orthorhombic Ti2CuAl (Cmmm), at a pressure of 6 GPa by DFT-r2SCAN → calculated bandgap 0.00 eV